Relaxed structures from a DFT study of the gas-phase insertion WF6 + SiHCl → W(SiHClF)F5

They can include metastable forms and fragments. Learned potentials proposed many of the starting structures.

A free molecule (1 Cl, 6 F, 1 H, 1 Si and 1 W atoms, singlet), relaxed in ωB97X-D3(BJ):
10
pbc="F F F"
W -0.199 1.007 0.347
F -1.691 0.101 0.984
F 0.543 0.303 1.904
F 0.911 2.41 0.824
F 0.664 1.135 -1.29
F -1.52 2.022 -0.452
F 1.845 -1.503 -0.718
Si 0.304 -1.395 -0.339
H -0.005 -2.374 0.715
Cl -0.851 -1.706 -1.976

An intermediate (1 Cl, 6 F, 1 H, 1 Si and 1 W atoms, singlet), relaxed in ωB97X-D3(BJ):
10
pbc="F F F"
W -0.278 -0.197 -0.746
F 1.538 -0.379 -0.642
F 0.077 1.463 -1.528
F -0.109 -0.904 1.304
F -1.988 0.058 -0.135
F -0.896 -0.416 -2.465
F -0.371 -2.047 -0.786
Si 0.015 0.615 2.177
H -0.062 1.105 0.504
Cl 2.074 0.701 2.318
